In4Te2SeS (P3m1) | SevenNet-l3i5+D3(BJ) (machine-learned potential) | polycrystalline shear modulus in the Voigt-Reuss-Hill approximation 9.91 GPa | isotropic Young's modulus in the Voigt–Reuss–Hill (VRH) scheme 26.56 GPa | C11 50.14 GPa | C12 25.61 GPa | C13 17.65 GPa | C33 34.59 GPa
Ta2MoCo9 (R3m) | MACE-MPA-0 (machine-learned potential) | polycrystalline shear modulus in the Voigt-Reuss-Hill approximation 108.6 GPa | isotropic Young's modulus in the Voigt–Reuss–Hill (VRH) scheme 281.9 GPa | C11 395.6 GPa | C12 169.5 GPa | C13 138.6 GPa | C33 407.6 GPa
PdCo3GeSi3 (R3) | PET-OMat-S (machine-learned potential) | polycrystalline shear modulus in the Voigt-Reuss-Hill approximation 71.79 GPa | isotropic Young's modulus in the Voigt–Reuss–Hill (VRH) scheme 190.3 GPa | C11 276.6 GPa | C12 132.7 GPa | C13 129.3 GPa | C33 297.2 GPa
TaNb3Sb4 (C2) | MACE-MPA-0 (machine-learned potential) | polycrystalline shear modulus in the Voigt-Reuss-Hill approximation 67.07 GPa | isotropic Young's modulus in the Voigt–Reuss–Hill (VRH) scheme 174.8 GPa
TiN, on the lattice of InN | GGA-PBEsol (remark: doubtful) | polycrystalline shear modulus in the Voigt-Reuss-Hill approximation 53.97 GPa | isotropic Young's modulus in the Voigt–Reuss–Hill (VRH) scheme 121.0 GPa | C11 73.60 GPa [measured: unstrained TiN (NaCl type, Fm-3m): Young's modulus 390 GPa; unstrained TiN (cubic, Fm-3m): shear modulus 192 GPa]
Al2PAs (P-4m2) | GGA-PBE | polycrystalline shear modulus in the Voigt-Reuss-Hill approximation 43.42 GPa | isotropic Young's modulus in the Voigt–Reuss–Hill (VRH) scheme 109.2 GPa | C11 141.4 GPa | C12 28.80 GPa | C13 54.83 GPa
BiSbSe2Te (R3m) | PET-OMat-S+D3(BJ) (machine-learned potential) | polycrystalline shear modulus in the Voigt-Reuss-Hill approximation 17.69 GPa | isotropic Young's modulus in the Voigt–Reuss–Hill (VRH) scheme 45.01 GPa | C11 65.91 GPa | C12 20.83 GPa | C13 23.79 GPa | C33 37.71 GPa
Cs2RbGaF6 (Fm-3m) | PET-OMAD-S (machine-learned potential) | polycrystalline shear modulus in the Voigt-Reuss-Hill approximation 15.48 GPa | isotropic Young's modulus in the Voigt–Reuss–Hill (VRH) scheme 40.79 GPa | C11 75.86 GPa | C12 17.91 GPa | C44 9.90 GPa | ν_H 0.317
Hg2SSe (Pmc21) | PET-OMat-S+D3(BJ) (machine-learned potential) | polycrystalline shear modulus in the Voigt-Reuss-Hill approximation 13.56 GPa | isotropic Young's modulus in the Voigt–Reuss–Hill (VRH) scheme 37.35 GPa | ν_H 0.377 | polycrystalline P-wave velocity 2.992 km/s | speed of sound (shear waves, polycrystal) 1.330 km/s | θ_D from the mean sound velocity 147.6 K
ScInAlN3 (P3m1) | PET-OMAD-S (machine-learned potential) | polycrystalline shear modulus in the Voigt-Reuss-Hill approximation 120.0 GPa | isotropic Young's modulus in the Voigt–Reuss–Hill (VRH) scheme 302.5 GPa | C11 388.7 GPa | C12 135.9 GPa | C13 102.0 GPa | C33 431.7 GPa
In2AlP3 (I-4m2) | DFT-LDA | polycrystalline shear modulus in the Voigt-Reuss-Hill approximation 37.68 GPa | isotropic Young's modulus in the Voigt–Reuss–Hill (VRH) scheme 96.83 GPa | C11 134.1 GPa | C12 34.24 GPa | C13 58.23 GPa
CaMg2Bi2 (P-3m1) | PBE+D3(BJ) | polycrystalline shear modulus in the Voigt-Reuss-Hill approximation 24.86 GPa | isotropic Young's modulus in the Voigt–Reuss–Hill (VRH) scheme 61.73 GPa | C11 74.81 GPa | C12 27.38 GPa | C13 22.26 GPa
BaSc2TiO6 (Imm2) | rigid-ion Morse (force field) | polycrystalline shear modulus in the Voigt-Reuss-Hill approximation 60.87 GPa | isotropic Young's modulus in the Voigt–Reuss–Hill (VRH) scheme 159.0 GPa | ν_H 0.306 | polycrystalline P-wave velocity 6.744 km/s | speed of sound (shear waves, polycrystal) 3.564 km/s | θ_D from the mean sound velocity 506.3 K
Hf3ZrCN3 (Pm) | PET-OMAD-S (machine-learned potential) | polycrystalline shear modulus in the Voigt-Reuss-Hill approximation 144.6 GPa | isotropic Young's modulus in the Voigt–Reuss–Hill (VRH) scheme 357.8 GPa
LiInTe2 (P3m1) | GGA-PBE (remark: doubtful) | polycrystalline shear modulus in the Voigt-Reuss-Hill approximation 8.63 GPa | isotropic Young's modulus in the Voigt–Reuss–Hill (VRH) scheme 22.99 GPa | C11 41.08 GPa | C12 24.99 GPa | C13 11.25 GPa | C33 33.91 GPa
YSc2AlN4 (I4/mmm) | GGA-PBEsol | polycrystalline shear modulus in the Voigt-Reuss-Hill approximation 141.1 GPa | isotropic Young's modulus in the Voigt–Reuss–Hill (VRH) scheme 343.2 GPa | C11 356.2 GPa | C12 91.39 GPa | C13 123.6 GPa